Calculations on interstitial Cl in Mo3Si (space group Pm-3n) with PBEsol + defect scattering theory (remark: not checked against measurements; a host atom left its site as it relaxed) yield a dρ_0/dc (c → 0) of 25.1 μΩ cm per at.%.
Calculations on the reaction Si-CH3 + H2S → Si-SH + CH4 of one molecule with one Si-CH3 bond in organosilicate glass (SiCOH) with two methyl groups to three Si (modelled as Si27C18O45H54) (at one 1.83 Å bond picked for a low transition state, with the attacked Si bonded to 3 O and 1 C, and the leaving C to 3 H and 1 Si at angles of 111°, 111° and 111° to the bond) with rev-vdW-DF2 on r2SCAN+rVV10 geometries (remark: the same calculation in r2SCAN+rVV10 missed its lab check on reaction energies; the glass is a bond-switching model) yield an overall reaction energy from the separated molecule and glass to the reacted glass and gaseous by-product (negative if exothermic) of -0.62 eV.
With ωB97X-D3(BJ), we obtain for gaseous SiBr2 (name: dibromosilylene) a zero-point energy of 0.061 eV.
With DD-PBE0, we obtain for self-trapped holes (a peroxide at charge +2) in amorphous In-Ga oxide (In:Ga = 1:5) (on atoms within a few Å of an O site at the top of the valence band, originally bonded to Ga at 1.82 Å, Ga at 2.07 Å, In at 2.08 Å, Fermi level at the conduction band minimum, against the perfect film) (remark: a learned potential made the glass; not checked against measurements, and a related check on crystals missed; one site in one model) a formation energy at charge +2 of 5.68 eV.